Task: estimate the PBEsol result for CaHfRb₂Se₄ (C2/m, no. 12) (+3.6% uniaxial deformation along [100], cell otherwise fixed).
Answer: energy relative to the unstrained cell 7.392 meV/atom and uniaxial stress, positive in tension 2.314 GPa

Task: estimate the CHGNet 0.3.0 (machine-learned potential) result for Hg-1223 (Ba₂Ca₂Cu₃HgO₈) ((100) plane strained biaxially by -1.5%).
Answer: energy relative to the unstrained cell 2.854 meV/atom and mean in-plane stress, positive in tension -2.117 GPa

Q: What does vdW-DF-cx give for BrClK₂ (R3̄m, no. 166) (ε_[112̄0] = +1.5%, uniaxial)?
A: The lowest optical phonon at the zone centre (negative if imaginary) is 87.12 cm⁻¹.

Task: estimate the PBE+D3(BJ) result for CuMgZn (Imma, no. 74).
Answer: density of states within about 0.2 eV of the Fermi level 0.232 states/eV per atom

Q: What does PBE give for ψ-Au₃In₂ ((0001) plane strained biaxially by +1%)?
A: The volume is 22.3 Å³/atom.

Task: estimate the MACE-MPA-0 (machine-learned potential) result for CdZrO3 (Pm-3m).
Answer: bulk modulus 158 GPa

Q: What does r2SCAN give for Ga₅InN₆ (Cm, no. 8) (remark: doubtful: it includes the strain energy of another functional's geometry)?
A: The formation energy is -0.49 eV/atom.

Q: What does PBE give for dhcp Al (P63/mmc) (+3% biaxial strain in the (0001) plane, other dimensions held)?
A: The mean distance to the nearest neighbour is 2.895 Å, the shortest distance from Al to its first shell of neighbours is 2.895 Å and the longest distance from Al to its first shell of neighbours is 2.939 Å.

Task: estimate the MACE-MPA-0 (machine-learned potential) result for HfN₃NbZr (I4mm, no. 107) ((110) plane strained biaxially by +1%).
Answer: volume 11.9 Å³/atom

Q: What does GFN1-xTB (tight binding) give for HfO₈Ti₃ (Cm, no. 8) ((010) plane strained biaxially by +1.2%)?
A: The volume is 11.4 Å³/atom.

Task: estimate the PBEsol result for an atomically thin sheet of Ge₂SSe.
Answer: electron affinity 3.39 eV

Task: estimate the LDA result for MgCd2S3 (P3m1).
Answer: theoretical smallest direct gap 1.335 eV

Q: What does PBE+D3(BJ) give for Sn3SiSe8 (P-3m1) (remark: doubtful: the gap is so narrow that the bands may be inverted)?
A: The electron effective mass is 0.32 m_e.

Task: estimate the PBE result for N₂NbTi (I4₁/amd, no. 141).
Answer: volume 10.3 Å³/atom

Task: estimate the PW91 result for MgO₂Zn (P3m1, no. 156) ((0001) plane strained biaxially by +0.5%).
Answer: electron effective mass 0.26 m_e

Q: What does PBEsol give for CuBiTe2 (R3m)?
A: The lattice constant a is 4.332 Å, the lattice constant c is 23.21 Å, the density is 6.972 g/cm³ and the mean distance to the nearest neighbour is 2.680 Å.